DFT results

At the RPBE on rescaled r²SCAN geometries level, a free-standing 0.78 nm diameter [110] nanowire of ScAl (Pm-3m) (12 atoms per repeat, as Al6Sc6) shows a density of states at the Fermi level of 0.659 states/(eV atom).

According to LDA on PBEsol geometries, randomly placed Mg atoms on Al sites in NiAl (Pm-3m) (6.1 per 100 lattice sites, or 12% of the Al sites) has a density of states at the Fermi level of 0.43 states/(eV atom).

At the PBEsol level, randomly distributed substitutional Nb on Ir sites in cubic Ir (iridium) (Fm-3m, No. 225) (12.0 per 100 lattice sites) shows a density of states at the Fermi level of 0.82 states/(eV atom).

According to PBEsol, randomly placed Zn atoms on Si sites in TiSi2 (Fddd) (11.9 per 100 lattice sites, or 18% of the Si sites) has a density of states at the Fermi level of 0.58 states/(eV atom).

According to PBEsol, amorphous-phase Ru60Mo15N25 (melt-quenched) (remark: a learned potential made the glass) has a density of states at the Fermi level of 0.75 states/(eV atom).

At the PBEsol level, randomly distributed substitutional F on Al sites in cubic Al (aluminium) (Fm-3m, No. 225) (12.0 per 100 lattice sites) (remark: the lattice partly rebuilt itself on relaxing) shows a density of states at the Fermi level of 0.36 states/(eV atom).

At the r2SCAN level, a free-standing (112) slab, 1.13 nm thick, of tetragonal NbAs (niobium monoarsenide) (I4_1md, No. 109) (10 atomic layers, unlike faces with the top one Nb-terminated, with 3.2 F atoms/nm² adsorbed in an ordered layer on the top face) (remark: magnetic here, unlike the bulk, perhaps spuriously; functionals differ widely on its moments) shows a density of states at the Fermi energy per conductor atom of 0.158 states/(eV atom).

At the LDA on PBEsol geometries level, amorphous-phase Ru24Ta36N40 (melt-quenched) (remark: not fully relaxed; a learned potential made the glass) shows a density of states at the Fermi level of 0.40 states/(eV atom).

At the PBEsol on rescaled r²SCAN geometries level, a free-standing (110) slab, 1.3 nm thick, of cubic Al3Sc (scandium trialuminide) (Pm-3m, No. 221) (9 atomic layers, both faces Al-terminated, with 4.2 Cl atoms/nm² adsorbed in an ordered layer on the top face) shows a density of states at the Fermi energy per conductor atom of 0.429 states/(eV atom).

According to r2SCAN, a free-standing 1.13 nm thick (110) film of CoSi2 (Fm-3m) (6 atomic layers, with 5 N atoms/nm² adsorbed in an ordered layer on the top face) (remark: the adsorbed layer is unstable against desorbing as molecules) has a density of states at the Fermi energy per conductor atom of 0.412 states/(eV atom).

At the PBEsol on rescaled r²SCAN geometries level, a free-standing (110) slab, 1.13 nm thick, of tetragonal MoSi2 (moly disilicide) (I4/mmm, No. 139) (5 atomic layers, with 5.6 Cl atoms/nm² adsorbed in an ordered layer on the top face) shows a density of states at the Fermi energy per conductor atom of 0.433 states/(eV atom).

At the r²SCAN on PBEsol geometries level, N atoms randomly occupying interstitial sites in tetragonal Al3Ti (titanium trialuminide) (I4/mmm, No. 139) (D022 structure, 6.2 per 100 lattice sites) shows a density of states at the Fermi level of 0.33 states/(eV atom).